First-principles data

r²SCAN run on Li2AgIrCl8 (space group P-1) finished: magnetic moment = 0.04 μB/atom
r²SCAN run on Ti2Mn5FeB2 (space group P4/mbm) finished: magnetic moment = 1.34 μB/atom
r²SCAN run on Fe5As4 (space group I4/m) finished: magnetic moment = 1.26 μB/atom
r²SCAN+U run on YMoO3 (space group Pnma) finished: magnetic moment = 0.00 μB/atom